Computed values

Within r²SCAN, Cu₂Se₃ (space group No. 51) is found to have a plasma energy in r2SCAN of 3.42 eV, a resistivity at 300 K of a square wire 8 nm wide in r2SCAN of 61.8 μΩ cm, a phonon-limited resistivity at 77 K by Ziman's formula in r2SCAN of 14.01 μΩ cm, a Drude lifetime of the electrons at 300 K of 6.1 fs, a rise of the phonon-limited resistivity with temperature at 300 K in r2SCAN of 0.347 % per K and a ratio of the highest to the lowest resistivity by direction in r2SCAN of 1.64. CeMg2Si2-type Pd₂BaAs₂ was studied in r²SCAN, where its plasma energy in r2SCAN equals 4.25 eV, its resistivity at 300 K of a square wire 8 nm wide in r2SCAN equals 36.8 μΩ cm, its phonon-limited resistivity at 77 K by Ziman's formula in r2SCAN equals 5.59 μΩ cm, its Drude lifetime of the electrons at 300 K in r2SCAN equals 9.9 fs, its rise of the phonon-limited resistivity with temperature at 300 K in r2SCAN equals 0.347 % per K and its ratio of the highest to the lowest resistivity by direction equals 2.15. Within r²SCAN, CsCl-type RhSm is found to have a plasma energy in r2SCAN of 4.04 eV, a resistivity at 300 K of a square wire 8 nm wide in r2SCAN of 31.7 μΩ cm, a phonon-limited resistivity at 77 K by Ziman's formula of 3.17 μΩ cm, a Drude lifetime of the electrons at 300 K in r2SCAN of 20.4 fs, a rise of the phonon-limited resistivity with temperature at 300 K in r2SCAN of 0.342 % per K and a ratio of the highest to the lowest resistivity by direction in r2SCAN of 1.00. Ti4ZnN2 (space group Cmcm) was studied in r²SCAN, where its plasma energy in r2SCAN equals 3.05 eV, its resistivity at 300 K of a square wire 8 nm wide in r2SCAN equals 28.1 μΩ cm, its phonon-limited resistivity at 77 K by Ziman's formula equals 2.44 μΩ cm, its Drude lifetime of the electrons at 300 K in r2SCAN equals 17.6 fs, its rise of the phonon-limited resistivity with temperature at 300 K in r2SCAN equals 0.425 % per K and its ratio of the highest to the lowest resistivity by direction in r2SCAN equals 3.35.